Simulation summary

Within rev-vdW-DF2, CHNH2 adsorbed on Al-terminated NiAl(100) is found to have a shortest C-Al distance (adsorbate C, surface Al) of 2.01 Å, a shortest N-Al distance (adsorbate N, surface Al) of 2.06 Å, an intramolecular C–H bond length of the adsorbed species of 1.10 Å, an intramolecular C–N bond length of the adsorbed species of 1.53 Å and an intramolecular N–H bond length of the adsorbed species of 1.03 Å.

Within rev-vdW-DF2, CH3CCHCCH2 on Al/Cu-terminated θ-CuAl2(101) is found to have a shortest C-Al distance (adsorbate C, surface Al) of 2.00 Å, a shortest C-Cu distance (adsorbate C, surface Cu) of 2.22 Å and a maximum C-C bond length within the adsorbate of 1.51 Å.

CH3CCH2N(CH3)CH3* on Al-terminated Ni2Al3(10-11) was studied in rev-vdW-DF2, where its shortest C-Al distance (adsorbate C, surface Al) equals 2.07 Å, its shortest N-Al distance (adsorbate N, surface Al) equals 2.15 Å, its C–C bond distance in the adsorbate equals 1.53 Å and its max. C-N bond length (adsorbate) equals 1.52 Å.

Within rev-vdW-DF2, CCCC(C)O on Al/Cu-terminated η2-CuAl(001) (axis setting b < c < a) (remark: the surface itself rearranges) is found to have a shortest C-Al distance (adsorbate C, surface Al) of 1.97 Å, a shortest C-Cu distance (adsorbate C, surface Cu) of 1.92 Å, a shortest O-Al distance (adsorbate O, surface Al) of 1.82 Å, a maximum C-C bond length within the adsorbate of 1.45 Å and an intramolecular C–O bond length of the adsorbed species of 1.33 Å.

CH3CN adsorbed on Al/Co-terminated CoAl(110) precovered with 14.3 Al per nm² (0.91 nm² cell) was studied in rev-vdW-DF2, where its shortest C-Al distance (adsorbate C, surface Al) equals 2.07 Å, its shortest N-Al distance (adsorbate N, surface Al) equals 1.88 Å, its intramolecular C–H bond length of the adsorbed species equals 1.10 Å, its C–C bond distance in the adsorbate equals 1.50 Å and its intramolecular C–N bond length of the adsorbed species equals 1.31 Å.